Computed values

We ran r2SCAN on KNb(BO3)2 in R-3 and found that its total (electronic + ionic) dielectric constant is 11.5.
We ran HSE06 on hexagonal BeNaAs in P6_3/mmc and found that its total (electronic + ionic) dielectric constant is 11.1.
We ran PBEsol on trigonal LiNa2F3 in P-3m1 and found that its total (electronic + ionic) dielectric constant is 9.5.
When cubic Lu2Si2O7 in Fd-3m is calculated with r2SCAN, the total (electronic + ionic) dielectric constant is 17.2.
We ran r2SCAN on hexagonal LiCl in P6_3mc and found that its total (electronic + ionic) dielectric constant is 4.4. Experimentally, LiCl (NaCl type, Fm-3m) has a static permittivity of 11.05.
When BiRhTe in P213 is calculated with r2SCAN, the total (electronic + ionic) dielectric constant is 41.7.
When calcite-type AlBO3 in R-3c is calculated with r2SCAN, the total (electronic + ionic) dielectric constant is 8.2.
We ran r2SCAN on MgSc2O4 in Fd-3m and found that its total (electronic + ionic) dielectric constant is 13.9.
When chalcopyrite GaCuS2 in I-42d is calculated with r2SCAN+rVV10, the total (electronic + ionic) dielectric constant is 9.7. Experiment gives it a static permittivity of 7.6.
When Li2ZnCl4 in Pmn21 is calculated with r2SCAN+rVV10, the total (electronic + ionic) dielectric constant is 4.5.
When monoclinic RhAlCu2O4 in C2/m is calculated with r2SCAN, the total (electronic + ionic) dielectric constant is 9.9.
We ran r2SCAN+rVV10 on orthorhombic NiTa2K2As4 in C222 and found that its total (electronic + ionic) dielectric constant is 16.6.
We ran r2SCAN+rVV10 on monoclinic NbOI2 in C2 and found that its total (electronic + ionic) dielectric constant is 13.8.
We ran r2SCAN+rVV10 on trigonal Mg2PbF6 in P-31m and found that its total (electronic + ionic) dielectric constant is 8.9.
We ran r2SCAN on rhombohedral Pa3ScN6 in R-3 and found that its total (electronic + ionic) dielectric constant is 35.7.
We ran r2SCAN+rVV10 on monoclinic ReTaLu2N6 in Pc and found that its total (electronic + ionic) dielectric constant is 65.7.